Simulation summary

| compound | space group | case | functional | remark | Si-29 contact hyperfine constant [MHz] | silicon-29 dipolar hyperfine coupling constant (A∥ − A<sub>iso</sub>)/2 [MHz] |
|---|---|---|---|---|---|---|
| beta-Si<sub>3</sub>N<sub>4</sub> | P6<sub>3</sub>/m | Si<sub>N</sub>–Ti<sub>Si</sub> complex, charge 0, spin 1/2, on the N site with 3 Si at a mean 1.73 Å, about Cs symmetry, nucleus: Si with 4 N at 1.72 to 1.73 Å, 3.53 Å from the atom with the most spin, mean of 2 alike | DD-PBE0 on HSE06 geometries | the isotropic part lacks core polarization | -13.2 | -0.64 |
| 4H-SiC | P6<sub>3</sub>mc | B<sub>Si</sub>–S<sub>C</sub> complex, 4H polytype, charge 0, spin 1/2, on the hexagonal site of C and the hexagonal site of Si, about Cs symmetry, nucleus: Si with 4 C at 1.88 to 1.89 Å, 5.65 Å from the atom with the most spin | r2SCAN on HSE06 geometries | the cell is far too small for this state; sensitive to the k-mesh; rough, as it's sensitive to the k-mesh; the isotropic part lacks core polarization | -26.9 | -0.81 |
| Si-I | - | Se<sub>Si</sub>–F<sub>i</sub> complex, charge 0, spin 1/2, about Cs symmetry, nucleus: Si with 4 Si at 2.34 to 2.36 Å, 5.79 Å from the atom with the most spin, mean of 2 alike | HSE06 | probably depends on the cell's size; sensitive to the k-mesh; the isotropic part lacks core polarization | -16.3 | -0.20 |
| hafnon (HfSiO<sub>4</sub>) | - | Al<sub>Si</sub>–F<sub>O</sub> complex, charge -1, spin 1/2, about Cs symmetry, nucleus: Si with 4 O at 1.60 to 1.63 Å, 3.64 Å from the atom with the most spin, mean of 2 alike | HSE06 | this charge is never the stable one; the isotropic part lacks core polarization | -0.77 | -1.00 |